DFT results

amorphous SiO2 with 4.1 OH per nm², WF6 adsorbed, 1.45 nm² cell / r2SCAN+rVV10 (remark: one patch of a glass that a learned potential made; the slab has a lower form) / dipole moment change per cell upon adsorption (positive end outward = positive): 0.03 e Å / ΔE_ZPE of adsorption: 0.02 eV / ΔS_ads^harm at 250 °C, 1 bar: -148 J/(mol K)